[r2SCAN meta-GGA] amorphous In-Ga-Zn oxide (In:Ga:Zn = 2:1:2), O atom (bonded to 2 In and 1 Zn; 2.84 Å from the defect) at an O vacancy (charge 0; the missing O was bonded to 3 In and 1 Ga; nearest metals Ga at 1.8 Å, In at 2.0 Å, In at 2.4 Å, In at 2.5 Å and Ga at 3.5 Å) (remark: such values missed their lab check; a learned potential made the glass): electric quadrupole coupling constant C_Q of the O-17 nucleus = 5.94 MHz, asymmetry parameter of the nuclear quadrupole interaction = 0.39
[LAK on r²SCAN geometries] amorphous In-Ga-Zn oxide (In:Ga:Zn = 1:3:2), O atom (bonded to 1 In, 1 Ga and 1 Zn; 2.84 Å from the defect) at an O vacancy holding two H (charge 0; as two H on metals; the missing O was bonded to 2 Ga and 1 Zn; nearest metals Ga at 1.9 Å, Ga at 2.0 Å, Zn at 2.2 Å, Ga at 3.1 Å and Ga at 3.2 Å) (remark: such values missed their lab check; a learned potential made the glass): electric quadrupole coupling constant C_Q of the O-17 nucleus = 5.09 MHz
[r2SCAN meta-GGA] underdense amorphous InGaZnO4 of density 5.24 g/cm³, O atom (bonded to 1 In and 2 Ga at 1.83 to 2.28 Å), defect-free quenched configuration #7 (remark: such values missed their lab check; a learned potential made the glass): electric quadrupole coupling constant C_Q of the O-17 nucleus = -4.44 MHz, asymmetry parameter of the nuclear quadrupole interaction = 0.73
[HSE06 on r²SCAN geometries] amorphous In-Ga-O with In:Ga = 1:5, O atom (bonded to 2 In and 1 Ga; 2.46 Å from the defect) at interstitial H (charge +1; as a hydroxyl; nearest metals Ga at 2.3 Å, Ga at 2.4 Å, Ga at 2.5 Å, In at 3.1 Å and In at 3.2 Å) (remark: such values missed their lab check; a learned potential made the glass): electric quadrupole coupling constant C_Q of the O-17 nucleus = 5.34 MHz